{"formula": "RuNiSi4", "sg": "P4/mmm", "xc": "GGA-PBEsol", "remark": "without LO-TO splitting", "highest zone-center phonon frequency [cm-1]": 397}
{"formula": "B2 NiAl", "sg": "Pm-3m", "xc": "GGA-PBE", "remark": "without LO-TO splitting", "highest zone-center phonon frequency [cm-1]": 290}